[DFT (PBEsol)] tetragonal magnesium zinc oxide MgZnO2 (P-4m2), -1% (001) biaxial strain: energy difference ΔE with respect to the unstrained lattice = 0.812 meV atom⁻¹, mean in-plane stress σ_∥ (positive = tensile) = -1.000 GPa